Calculated properties

Formula  Space group  Functional  Result
MgZnSe2  P3m1  hybrid DFT (HSE06)  calculated direct band gap 2.753 eV
CuAgIn4  P4/mmm  hybrid DFT (HSE06)  average volume per atom 23 Å3/atom